First-principles data

## LaRhGa (P6_3/mmc, #194), neutral V_Rh, 24-atom supercell
AM05 results
density of states within about 0.4 eV of the Fermi energy: 0.832 states/eV per atom

## CuMnRhSe4 (Imma, #74)
HSE06 results
remark: not the ground state
density of states within about 0.4 eV of the Fermi energy: 0.253 states/eV per atom
spin polarization ratio near the Fermi energy: 70.01 %
maximum spin magnetic moment on a single atom: 3.900 μ_B

## HfTa2Si2 (P4/mbm, #127)
r2SCAN results
density of states within about 0.4 eV of the Fermi energy: 0.260 states/eV per atom
G_VRH: 133.5 GPa
E_VRH: 327.8 GPa
elastic stiffness c11: 398.1 GPa
elastic stiffness c12: 91.26 GPa
elastic stiffness c13: 123.0 GPa

## Sr4Zn8SnGeSi6 (I-42m, #121)
BEEF-vdW results
density of states within about 0.4 eV of the Fermi energy: 0.186 states/eV per atom